Pt4RuSiTa (P4/mmm, no. 123), wavelength: 633, thickness: 10
functional: r²SCAN
power reflection coefficient at 633 nm: 57 %
LSPR quality factor −ε′/ε″ (λ = 633 nm): 0.00
L* value: 80
red–green coordinate a*: 1
color coordinate b*: -1
CIE 1976 a,b chroma: 1